decomposition of chemisorbed or physisorbed CCCHCHCC to surface-bound CCCHCCC and H on Al/Ir-terminated IrAl(110); r²SCAN+rVV10//rev-vdW-DF2 (remark: the same calculation in rev-vdW-DF2 missed its lab check; a much lower path may exist); ETS − EIS, with the adsorbed reactant as initial state: 2.16 eV
the reaction CH3CN* → CH2CN* + H* on Al/Co-terminated CoAl(110); RPBE//rev-vdW-DF2; ETS − EIS, with the adsorbed reactant as initial state: 1.51 eV; transition-state energy referenced to the vapour-phase reactant: 0.34 eV
Al(CH3CH(CH2)CH3)3Br* → Al(CH3CH(CH2)CH3)3* + Br* on the Al-terminated γ-TiAl(110) surface; r²SCAN+rVV10//rev-vdW-DF2 (remark: the same calculation in rev-vdW-DF2 missed its lab check; only an estimate, as no saddle converged; the slab's lower magnetic state isn't used); ETS − EIS, with the adsorbed reactant as initial state: 0.46 eV
reaction Ti(CH3CH(CH3)O)3(NH2)* → Ti(CH3CH(CH3)O)3* + NH2* on N/Ti-terminated TiN(100); r²SCAN+rVV10//rev-vdW-DF2 (remark: the same calculation in rev-vdW-DF2 missed its lab check; the top lies below the separated reactants or products); ETS − EIS, with the adsorbed reactant as initial state: 1.80 eV